Simulation summary

K4IBrCl2F4 in Amm2, no. 38 was studied in DFT-PBEsol, where its hole effective mass (harmonic mean over directions) equals 1.518 m_0, its G_VRH equals 4.30 GPa, its polycrystalline Young's modulus (Hill) equals 12.06 GPa, its highest Γ-point phonon frequency of the simulation cell equals 355.1 cm^-1, its ΔH_mix relative to K2BrClF2 (I4mm) and K2IClF2 (I4mm) equals -0.647 meV atom⁻¹ and its Poisson's ratio (Voigt–Reuss–Hill average) equals 0.402.
Within SevenNet-l3i5 (machine-learned potential), LiLaYC3O9F in P3m1, no. 156 is found to have a G_VRH of 34.83 GPa, a polycrystalline Young's modulus (Hill) of 92.78 GPa, a highest Γ-point phonon frequency of the simulation cell of 1465 cm^-1, a Poisson's ratio (Voigt–Reuss–Hill average) of 0.332, a longitudinal acoustic velocity (polycrystalline average) of 5.937 km/s and a speed of sound (shear waves, polycrystal) of 2.978 km/s.